According to RPBE, Sr₂TaSnO₆ in C2/m has a DOS within ~0.2 eV of E_F of 0.219 states/eV per atom.
At the RPBE level, CaCu₅ in P6/mmm shows a formation enthalpy of -0.11 eV/atom.